First-principles data

When Ru3PtPdNi7 (Pmmm) is calculated with PBEsol, the electronic DOS in a window of about ±0.4 eV centered on the Fermi energy is 1.763 states/eV per atom. When Al6Co2IrRh2Ru (Pmm2) is calculated with BLYP, the electronic DOS in a window of about ±0.4 eV centered on the Fermi energy is 0.292 states/eV per atom. We ran TM on Zr4ZnCd (P4/nmm) and found that its electronic DOS in a window of about ±0.4 eV centered on the Fermi energy is 0.944 states/eV per atom. We ran GFN1-xTB (tight binding) on C5GeSi10 (P3m1) (pressure: 12 GPa) and found that its electronic DOS in a window of about ±0.4 eV centered on the Fermi energy is 0.266 states/eV per atom. When Au2Cr (Pnma) (pressure: 3 GPa) is calculated with PBEsol, the electronic DOS in a window of about ±0.4 eV centered on the Fermi energy is 0.672 states/eV per atom and the largest local magnetic moment (spin contribution) is 3.373 μ_B. We ran PBEsol on La3Mg4Sr (I41/amd) and found that its electronic DOS in a window of about ±0.4 eV centered on the Fermi energy is 1.039 states/eV per atom and its energy difference ΔE with respect to the P4/mmm ordered configuration is -1.346 meV/atom. When InSbSe4 (P-1) is calculated with HISS, the electronic DOS in a window of about ±0.4 eV centered on the Fermi energy is 0.268 states/eV per atom. When CrCu2Se4 (Ama2) is calculated with r²SCAN+rVV10, the electronic DOS in a window of about ±0.4 eV centered on the Fermi energy is 0.573 states/eV per atom, the electron spin polarization in an energy window around E_F is 28.70 % and the largest local magnetic moment (spin contribution) is 2.150 μ_B. We ran PBEsol+SOC on Fe3N2 (I4/mmm) (alternating spin-up and spin-down (100) planes) and found that its electronic DOS in a window of about ±0.4 eV centered on the Fermi energy is 1.172 states/eV per atom, its largest local magnetic moment (spin contribution) is 2.514 μ_B and its maximum magnitude of the site-projected orbital moment is 0.068 μ_B. We ran WC on Ni7PtSn8 (P-3m1) and found that its electronic DOS in a window of about ±0.4 eV centered on the Fermi energy is 0.465 states/eV per atom. When ZrB12 (Fm-3m) (+2.4% biaxial strain in the (111) plane, other dimensions held) is calculated with r²SCAN+rVV10, the electronic DOS in a window of about ±0.4 eV centered on the Fermi energy is 0.100 states/eV per atom. When MnGa2Al6 (P-62m) (P-62m order with 67% unlike pairs) is calculated with HISS (remark: not the ground state; doubtful), the electronic DOS in a window of about ±0.4 eV centered on the Fermi energy is 0.241 states/eV per atom. When Ni3In2Bi (P63/mmc) is calculated with r2SCAN, the electronic DOS in a window of about ±0.4 eV centered on the Fermi energy is 0.509 states/eV per atom and the energy difference ΔE with respect to the P-6m2 ordered configuration is 8.346 meV/atom. We ran OFR2 on AsB4Ga3N6 (R3m) and found that its electronic DOS in a window of about ±0.4 eV centered on the Fermi energy is 0.039 states/eV per atom. We ran r²SCAN+rVV10 on Pd11Zr9 (I4/m) (pressure: 4 GPa) and found that its electronic DOS in a window of about ±0.4 eV centered on the Fermi energy is 0.767 states/eV per atom. We ran mBEEF on Nb2MoWO10 (P-4m2) and found that its electronic DOS in a window of about ±0.4 eV centered on the Fermi energy is 0.300 states/eV per atom. When WHfS2Te2 (P-3m1) is calculated with LDA, the electronic DOS in a window of about ±0.4 eV centered on the Fermi energy is 0.470 states/eV per atom. We ran PBEsol on CdRu4Y6Zn (P4/mmm) (pressure: 3 GPa) and found that its electronic DOS in a window of about ±0.4 eV centered on the Fermi energy is 0.607 states/eV per atom. When C12H8Br2AgN4 (P-1) (with the lattice vectors of C12H8Br2CuN4) is calculated with MS-B86bl (remark: doubtful: a missing or small moment may come from starting with too little spin, or none), the electronic DOS in a window of about ±0.4 eV centered on the Fermi energy is 0.104 states/eV per atom. When AgAu2Co3Sb6 (R-3) is calculated with HSE06, the electronic DOS in a window of about ±0.4 eV centered on the Fermi energy is 0.433 states/eV per atom. When NiTi (P-3) is calculated with optPBE-vdW, the electronic DOS in a window of about ±0.4 eV centered on the Fermi energy is 1.221 states/eV per atom. We ran PBEsol on As3Hf8Ni4P (Cm) ((001)-plane biaxial strain: +1.5%) and found that its electronic DOS in a window of about ±0.4 eV centered on the Fermi energy is 0.690 states/eV per atom, its strain energy per atom is 6.732 meV/atom and its average of the two in-plane principal stresses (tension taken as positive) is 4.123 GPa. We ran r²SCAN+rVV10 on F2O6PtTe2 (P-3) and found that its electronic DOS in a window of about ±0.4 eV centered on the Fermi energy is 0.416 states/eV per atom. We ran r2SCAN on Al3GaMn4 (Pmmm) (NM calculation) and found that its electronic DOS in a window of about ±0.4 eV centered on the Fermi energy is 1.755 states/eV per atom and its energy referenced to the solution from a ferromagnetic initial guess is 984.1 meV per Mn atom.